Sn-decorated Σ7(321)/[-111] STGB in fcc-Ir, segregant areal density 1.21 nm^-2 by RPBE (remark: the same calculation in r2SCAN missed its lab check) => impurity segregation energy at its preferred segregation site, relative to its preferred site in bulk iridium (negative if bound) -0.80 eV